trinickel silicide (Ni$_3$Si) (Pm$\bar{3}$m, no. 221), vacancy-mediated migration of Ti, on Ni's site, paired with a vacancy of Ni by RPBE on r2SCAN geometries (remark: not checked against measurements) → vacancy–solute binding energy, positive for attraction 0.16 eV